Simulation summary

DFT-PBE gives Cd1 In1 O4 Sc1 in Imma (uniaxial [100] strain of -3%) an average electron effective mass of 0.27 m_0.